Simulation summary

| formula | functional | remark | heat of reaction at 298 K (ΔH, negative if exothermic) [kJ mol⁻¹] |
|---|---|---|---|
| gas-phase reaction Si(NEtMe)4 + H2O → Si(NEtMe)3(OH) + HNEtMe | r2SCAN-D4//PBE0-D3(BJ) | not checked against measurements | -43.6 |
| gas-phase reaction SiMe3(NEt2) + NH3 → SiMe2(NH2)(NEt2) + CH4 | r2SCAN-D4//PBE0-D3(BJ) | - | -67.2 |